First-principles data

At the PET-MAD-S 1.6 (machine-learned potential) level, trigonal LiSeTeY (space group P3m1) shows an elastic constant C44 of 6.84 GPa and a Poisson's ratio (Hill) of 0.327.

At the PET-OMAD-S (machine-learned potential) level, tetragonal CdSb₂Si (space group I4̄2d) shows an elastic constant C44 of 29.01 GPa, a Poisson's ratio (Hill) of 0.306, a longitudinal sound speed in the polycrystalline material of 3.832 km s⁻¹, a shear sound speed (polycrystalline) of 2.028 km s⁻¹ and an elastic Debye temperature θD of 217.8 K.

At the PET-OMat-S (machine-learned potential) level, MgLu2Al7 (space group P-4m2) shows an elastic constant C44 of 17.40 GPa and a Poisson's ratio (Hill) of 0.371.

According to PET-OMAD-S (machine-learned potential), tetragonal ordered CdS₀.₂₅Se₀.₇₅ (space group P4̄m2) has an elastic constant C44 of 21.75 GPa, a Poisson's ratio (Hill) of 0.371, a longitudinal sound speed in the polycrystalline material of 3.658 km s⁻¹, a shear sound speed (polycrystalline) of 1.654 km s⁻¹ and an elastic Debye temperature θD of 184.6 K.

According to EAM (force field), tetragonal Ni₈Pd (space group I4/mmm) has an elastic constant C44 of 110.2 GPa, a Poisson's ratio (Hill) of 0.310, a longitudinal sound speed in the polycrystalline material of 5.429 km s⁻¹, a shear sound speed (polycrystalline) of 2.847 km s⁻¹ and an elastic Debye temperature θD of 421.4 K.

According to PET-OMat-S+D3(BJ) (machine-learned potential), tetragonal CsLiSe (space group P4/nmm) has an elastic constant C44 of 13.55 GPa, a Poisson's ratio (Hill) of 0.230, a longitudinal sound speed in the polycrystalline material of 3.051 km s⁻¹, a shear sound speed (polycrystalline) of 1.807 km s⁻¹ and an elastic Debye temperature θD of 196.3 K.

At the MACE-MPA-0 (machine-learned potential) level, Rh2CuSi (space group P4/mmm) shows an elastic constant C44 of 94.05 GPa, a Poisson's ratio (Hill) of 0.339, a longitudinal sound speed in the polycrystalline material of 5.674 km s⁻¹, a shear sound speed (polycrystalline) of 2.802 km s⁻¹ and an elastic Debye temperature θD of 397.6 K.

At the PET-OMAD-S (machine-learned potential) level, trigonal CTaZr (space group P3m1) (remark: doubtful: the cell is unstable against strain in DFT) shows an elastic constant C44 of 48.65 GPa, a Poisson's ratio (Hill) of 0.306, a longitudinal sound speed in the polycrystalline material of 4.969 km s⁻¹, a shear sound speed (polycrystalline) of 2.629 km s⁻¹ and an elastic Debye temperature θD of 354.7 K.